| compound | space group | system | functional | remark | result |
|---|---|---|---|---|---|
| TiBr₂Cl₂ + HCl → TiBrCl₃ + HBr TS (protolysis, gas phase) | - | S = 0 pathway | ωB97X-D3(BJ) | - | H-Br distance (forming bond) 1.69 Å; H-Br Mayer bond order (forming bond) 0.45 |
| amorphous In-Ga-Zn oxide (In:Ga:Zn = 2:3:1) | - | O atom (neighbours Ga at 1.90 Å (which has 5 O), Ga at 1.98 Å (4 O), In at 2.11 Å (5 O), Zn at 2.20 Å (5 O); 2.47 Å from the defect) at an O vacancy (charge 0; the missing O was bonded to 2 In and 2 Ga; nearest metals Ga at 1.6 Å, In at 1.8 Å, In at 2.5 Å, Ga at 2.8 Å and Zn at 2.9 Å), 1 eV broadening, energy scale calibrated to ZnO's measured peak | r²SCAN with half a core hole | such values missed their lab check; a learned potential made the glass | onset of the O K-edge absorption (where the cross-section reaches 0.25 Mb) 531.73 eV; centroid of the O K-edge absorption (over 528 to 548 eV) 538.81 eV; peak energy of the O K-edge absorption (1st of 4 peaks) 535.3 eV; peak energy of the O K-edge absorption (2nd of 4 peaks) 536.9 eV; peak energy of the O K-edge absorption (3rd of 4 peaks) 539.3 eV; peak energy of the O K-edge absorption (4th of 4 peaks) 545.1 eV |
| Si(110) with a SiO₂ interlayer beneath HfO₂ | - | Si dangling bond (backed by three Si, a centre of the Pb family) with added H near the interface, 0.6 Å deep in Si, interface 4, bottom Si(110)/SiO₂ interface | r²SCAN | one site in one model; a lower structure may be missing; the same calculation in HSE06 missed its lab check | binding energy (positive if bound) relative to interstitial H 6.5 Å into the Si (Fermi level at the VBM of Si) 2.14 eV; binding energy (positive if bound) relative to interstitial H 6.5 Å into the Si (Fermi level at mid-gap of Si) 2.52 eV; binding energy (positive if bound) relative to interstitial H 6.5 Å into the Si (Fermi level at the CBM of Si) 2.40 eV |
| transition state of the gas-phase protolysis Cu(P(CH3)3)(acac) + HCl → Cu(P(CH3)3)Cl + Hacac | - | singlet path; Hacac: acetylacetone (enol), acac: acetylacetonate | ωB97X-D3(BJ) | - | Cu-O distance (breaking bond) 2.02 Å; Cu-O Mayer bond order (breaking bond) 0.53; H-Cl distance (breaking bond) 1.81 Å; H-Cl Mayer bond order (breaking bond) 0.34; Cu-Cl distance (forming bond) 2.87 Å; Cu-Cl Mayer bond order (forming bond) 0.16 |
| the aqueous oxidation of the Si-Si bond of SiF3-SiH3 (a cluster model of silicon) by H2O2 with HCl | - | 3 further explicit waters, etchant at 1 mol/L, its parts already together, multistep oxidation | r²SCAN-D4/SMD//B3LYP-D4 | this method missed its lab check | Gibbs energy of the reactant complex relative to the separated reactants (25 °C) 22.6 kJ/mol; Gibbs energy of the intermediate relative to the separated reactants (adduct, 25 °C) 36.9 kJ/mol; Gibbs energy of the second transition state relative to the separated reactants (2 Si-O bonds form, Si-Si breaks and O-O breaks, 25 °C) 29.0 kJ/mol; Gibbs energy of the product complex relative to the separated reactants (25 °C) -512.8 kJ/mol |
| a-In–Ga–Zn–O with cation ratio In:Ga:Zn = 3:1:2 | - | Zn atom (bonded to 4 O; 3.57 Å from the defect) at an O vacancy holding one H (charge -1; as H on metal; the missing O was bonded to 1 In and 2 Zn; nearest metals Zn at 1.8 Å, In at 1.9 Å, Zn at 1.9 Å, In at 3.1 Å and Ga at 3.5 Å) | LAK on r²SCAN geometries | such values missed their lab check; a learned potential made the glass; it may ionize in a larger cell; metals trap two of the electrons, and in HSE06 such forms are almost never as stable as charge +1 | quadrupole coupling C_Q of ⁶⁷Zn -28.4 MHz |
| CoSi₂-on-CoSi₂(110) thermal ALD (Co/Si-terminated starting surface, CoCl₂ pulse then SiH₃Cl pulse) | - | doses: 10 Pa for 2 s then 100 Pa for 10 s, with 5 s purges | a mean-field microkinetic model on r²SCAN+rVV10//rev-vdW-DF2 (worse than guessing on published processes) | this model missed its lab check; growth may be false or begin too cold, as the functionals may put it too far downhill; growth from the precursor alone may be false; some by-products' volatility is assumed; saturation is unsure, as dense layers rebuild the surface; self-limited growth; the amount may depend on the film's assumed reach | net Co growth per cycle (200 °C) 21 atoms/nm²; net Si growth per cycle (200 °C) 42 atoms/nm² |
| protolytic elimination of HF from RhF₆ + H₂O₂ to form Rh(OOH)F₅ in the gas phase | - | - | transition-state theory with Eckart tunneling on PBE0-D3(BJ)//ωB97X-D3(BJ) | the same calculation in ωB97M-V missed its lab check on rates; in ωB97M-V at 300 °C it's limited by collisions, so only an upper bound; part of the path wasn't followed, so the barrier may be higher; needs a change of spin, so may be far slower; overstated, as the saddle lies below the reactants | log10 of the rate constant in cm³ molecule⁻¹ s⁻¹ (100 °C, quartet path, high-pressure limit) -9.4; log10 of the rate constant in cm³ molecule⁻¹ s⁻¹ (200 °C, quartet path, high-pressure limit) -9.3; log10 of the rate constant in cm³ molecule⁻¹ s⁻¹ (300 °C, quartet path, high-pressure limit) -9.3; log10 of the rate constant in cm³ molecule⁻¹ s⁻¹ (400 °C, quartet path, high-pressure limit) -9.3 |
| non-crystalline In-Ga oxide of metal composition In:Ga = 1:5 | - | Ga atom (with a share of the trapped electrons; neighbours O at 1.88, 1.89 and 1.96 Å; nearest metal Ga at 2.41 Å; 2.7 Å from the defect) at interstitial H (charge -1; as a hydroxyl; nearest metals Ga at 2.3 Å, Ga at 2.5 Å, Ga at 2.6 Å, Ga at 2.7 Å and Ga at 2.7 Å) | HSE06 ΔSCF on r²SCAN geometries | not checked against measurements; a learned potential made the glass; metals trap two of the electrons, and in HSE06 such forms are almost never as stable as charge +1; includes a lasting rearrangement of the glass; without the cell's charged background, about 0.2 eV higher per unit of positive charge | core-level Ga 2p binding-energy shift (relative to its element's mean in the defect-free film) -0.80 eV |
| gas-phase formation of Ti(CH₃)₄ and Al(CH₃)₂Br from Ti(CH₃)₃Br and Al(CH₃)₃ via ligand exchange | - | - | ωB97X-D3(BJ) | - | Ti-Br distance (reacting bond in the first reactant) 2.36 Å; Ti-Br Mayer bond order (reacting bond in the first reactant) 1.03; Hirshfeld charge on the Ti in the first reactant 0.50 e; Al-C distance (reacting bond in the second reactant) 1.96 Å; Al-C Mayer bond order (reacting bond in the second reactant) 1.05; Hirshfeld charge on the Al in the second reactant 0.59 e |
| β-gallium sesquioxide | C2/m, no. 12 | Va_{O}–Hf_{Ga}, on the 6-fold O-coordinated Ga site (mean Ga–O 2.00 Å) and the 4-fold Ga-coordinated O site (mean O–Ga 2.01 Å), magnetic moment 1 μB in the +2 charge state and 0 μB in the +1 state, metastable configuration for charges +2 and +1 | r²SCAN | one charge is never the lowest (negative U); the pair isn't bound at some charges; such barriers missed their lab check, and real ones can be far lower | classical capture barrier from the configuration-coordinate curves (electron capture at charge +2) 0.07 eV; Marcus capture barrier (electron capture at charge +2) 0.05 eV |
| monoclinic hafnium(IV) oxide | - | Bi_{Hf} center, charge 0, spin 1/2, about C1 symmetry, nucleus: Hf with 7 O at 2.03 to 2.24 Å, 3.93 Å from the atom with the most spin | HSE | this charge is never the stable one; the isotropic part lacks core polarization | isotropic ¹⁷⁷Hf hyperfine coupling a 5.27 MHz; axial ¹⁷⁷Hf hyperfine coupling b (A∥ = a + 2b) 1.14 MHz |
| polar orthorhombic (Pca21) ZrO2 with Zn on 3.12% of the cation sites and W on 3.12% of the cation sites | - | stress-free, one quasi-random Zr30ZnWO64 cell, uniform polarization reversal with the polar and spacer layers swapping roles | LDA | not checked against measurements | energy of the reversed state relative to the start, with the dopants left in place -1.1 meV per formula unit; spontaneous polarization (half the charge switched along c) 55.6 μC/cm² |
| parallel-plate capacitor of wurtzite-type Ga₀.₆₇Sc₀.₃₃N(0001) with both Au(111) plates grounded | - | 8 cation monolayers (ML), ordered zigzag-chain arrangement of the rarer cation, fcc Au lattice-matched to the film by strain, ideal abrupt interfaces, one domain, at the tail-of-P interface | r²SCAN+rVV10 | not checked against measurements | areal density of contacts from the film's N to the electrode's Au 10.6 per nm²; shortest length of contacts from the film's N to the electrode's Au 2.20 Å; mean length of contacts from the film's N to the electrode's Au 2.25 Å; areal density of contacts from the film's Sc to the electrode's Au 3.5 per nm²; shortest length of contacts from the film's Sc to the electrode's Au 2.87 Å; mean length of contacts from the film's Sc to the electrode's Au 2.87 Å |
| slab of Si₀.₅Ge₀.₅(100)-(2×1) with each dimer atom capped by a single H and HCl subsequently added at an areal density of 4.9 nm⁻² | - | recoil ejection of Cl from the surface, kick along the outward normal to the Cl atom, which has 1 Cl-Si bond to the surface and is outermost, 1.22 nm² cell at 0 K, one trajectory after a recoil of 4.294 eV, the departing fragment being the kicked atoms with any ligands that hung on them, less any that have broken away | r²SCAN molecular dynamics | - | greatest force pulling the departing fragment back 2.71 eV/Å; rise of the departing fragment at the greatest force 1.71 Å |
| ZnTe | F-43m | Sn on Te's site, charge -2 | r²SCAN | - | displacement of Sn from the lattice site 0.01 Å |